Calculated properties

Task: estimate the PBEsol result for TaNbSe5 in Pm, #6.
Answer: theoretical energy band gap 0.00 eV

Q: What does PBEsol give for Co3Zn2B2 in Cmmm, #65?
A: The heat of formation is -0.18 eV/atom.